Computed values

Calculations on GaIn2P2Sb (Imm2, #44) with HSE06 yield a volume per atom of 26.6 Å³ per atom.
With PBEsol, we obtain for La2Sc2Bi2P (I4/mmm) a DOS near EF (about ±0.2 eV) of 0.903 states/eV per atom, a GH of 33.55 GPa, a VRH Young's modulus of 85.58 GPa, a single-crystal elastic constant C11 of 150.0 GPa, a single-crystal elastic constant C12 of 24.71 GPa and a single-crystal elastic constant C13 of 18.92 GPa.
With r2SCAN+rVV10, we obtain for a Pb dopant on a Ga site (Pb_Ga) (site 4 of 4) in Ga4SeS3 (P-6m2, #187) (1 out of 24) a net spin magnetisation per cell of 1 μB and a largest single-site spin moment (m_max) of 0.131 μB.
With r2SCAN+rVV10, we obtain for a (100)-oriented surface of Ni2Pt3Co (C2/m, #12) (6.5-Å-thick slab) a DOS near EF (about ±0.2 eV) of 0.927 states/eV per atom, a spin polarisation in the vicinity of the Fermi level of -56.27 % and a largest single-site spin moment (m_max) of 2.188 μB.
Calculations on a (11-20)-oriented surface of WCoP2 (P63/mmc, #194) (6.5-Å-thick slab) with LDA yield a surface energy of 2.80 J m⁻².
Calculations on a (001)-oriented surface of ZnMgS2 (Pnma, #62) (6.9-Å-thick slab) with PBEsol yield an electron affinity (EA) of 3.43 eV.
Calculations on a (110)-oriented surface of Al4PtRh3 (P4/mmm, #123) (10.4-Å-thick slab) with HSE06 yield a DOS near EF (about ±0.2 eV) of 0.259 states/eV per atom.
Calculations on a (100)-oriented surface of Ni7TaAs2 (I4/mmm, #139) (3.7-Å-thick slab) with HSE06 (remark: doubtful: it includes the strain energy of another functional's geometry) yield a surface energy of 1.62 J m⁻².
Calculations on PtCoZr4 (P4/mcc, #124) with PBEsol yield a DOS near EF (about ±0.4 eV) of 1.157 states/eV per atom, a GH of 33.65 GPa, a VRH Young's modulus of 93.52 GPa, a single-crystal elastic constant C11 of 194.0 GPa, a single-crystal elastic constant C12 of 150.3 GPa and a single-crystal elastic constant C13 of 91.52 GPa.
Calculations on Sn substituting for Ge in CdZnGeO4 (I212121) (1 in 4) with r2SCAN (remark: doubtful) yield an energy of substitution of 1.14 eV.
With LDA, we obtain for a slab cut parallel to the (11-20) plane of AlSr (around 9 Å in thickness) a DOS near EF (about ±0.2 eV) of 1.094 states/eV per atom.
With PBEsol, we obtain for a slab cut parallel to the (001) plane of CuNi (≈12 Å thick, Cu → Ru substitution at the outermost Cu sites) a DOS near EF (about ±0.2 eV) of 1.110 states/eV per atom, a spin polarisation in the vicinity of the Fermi level of -36.04 % and a largest single-site spin moment (m_max) of 1.572 μB.